NiAu7 (Fm-3m) by revTPSS → volume 16 Å³ per atom
Bi4TeSe5 (P2/m) by r2SCAN+rVV10 → volume 31 Å³ per atom
LaZnAsO (P63mc) by r2SCAN → volume 20 Å³ per atom
AgPaO3 (R-3c) by r2SCAN+rVV10 → volume 15 Å³ per atom
Tl2TiO5 (Pnma) by HSE06 → volume 13 Å³ per atom
scheelite-type NaReO4 by r2SCAN+rVV10 → volume 13 Å³ per atom
SrTaN2 (P4/nmm) by r2SCAN → volume 16 Å³ per atom
BaHfP2 (R-3m) by r2SCAN → volume 25 Å³ per atom
CrC16S7F48 (P1) by r2SCAN+rVV10 → volume 13 Å³ per atom
Ac2MgSiN4 (P3121) by r2SCAN+rVV10 → volume 16 Å³ per atom
Cu4Sn3Sb (P3m1) by r2SCAN+rVV10 → volume 19 Å³ per atom
MnIr2Pd (P4/nmm) by r2SCAN → volume 14 Å³ per atom